Simulation summary

When the (102) surface of Sr4NiFeGe2O12 (space group P4/mmm) is calculated with r2SCAN meta-GGA, the surface energy σ is 0.98 J m⁻². When NiZrN₂ (space group R3̄m) is calculated with r2SCAN meta-GGA, the maximum magnetic moment on an individual atom is 1.48 Bohr magnetons, the μ_0M is 0.00 T and the lowest energy among non-FM spin configurations, referenced to FM is -32 meV per magnetic atom. We ran r2SCAN+rVV10 on a (103̄)-oriented LiSr₃AlSb₂Se₂ surface (space group P2₁/c) and found that its ionization energy is 3.66 eV. We ran r2SCAN meta-GGA on a neutral O vacancy in Pb2Pr2O7 (space group Fd-3m) (remark: 4f moments left out) and found that its change in total cell magnetization due to one vacancy is 0.00 Bohr magnetons. When PbTiSnO₆ (space group Pca2₁) is calculated with r2SCAN+rVV10, the formation energy is -2.11 eV per atom. When a (100) slab of galaxite (manganese aluminate) is calculated with r2SCAN+U, the surface energy σ is 1.48 J m⁻². We ran r2SCAN+U on SrV₅As₄O₁₇ (space group P4) and found that its formation energy is -2.12 eV per atom. When LaYCu₆Ga₄Rh₄O₂₄ (space group P23) is calculated with r2SCAN meta-GGA, the total magnetic moment per atom is 0.00 μB per atom. We ran r2SCAN+rVV10 on Na₅PS₄Br₂ (space group Amm2) and found that its formation energy is -1.25 eV per atom. When PbIn₆Hf(BO₃)₈ (space group R3̄) is calculated with r2SCAN meta-GGA, the formation energy is -2.36 eV per atom. We ran r2SCAN meta-GGA on Na₂CaMn₂GeV₂O₁₂ (space group I4₁/acd) and found that its formation energy is -2.42 eV per atom. We ran r2SCAN meta-GGA on a neutral O vacancy in La2MgZrO6 (space group P21/c) and found that its change in total cell magnetization due to one vacancy is 0.00 Bohr magnetons. When the (211) surface of Cr2GeO6 (space group P42/mnm) is calculated with r2SCAN meta-GGA, the surface energy σ is 1.23 J m⁻². We ran r2SCAN meta-GGA on In₂SiF₆ (space group C2/m) and found that its surface area fraction of the dominant form on the equilibrium crystal shape is 49 %, its flatness of the Wulff polyhedron is 1.93, its crystal elongation from the Wulff construction is 1.26 and its formation energy ΔE_f for a 5 nm crystallite is -2.735 eV per atom. When a hydrogen interstitial defect in MgAl₂SnAs₄ (space group I4̄) is calculated with r2SCAN meta-GGA (remark: may include the filling of a band), the E_b of one added H atom is -1.54 eV. When Ti₈Fe₈Co₁₅ (space group F4̄3m) is calculated with r2SCAN meta-GGA, the bulk modulus B_0 is 170 GPa.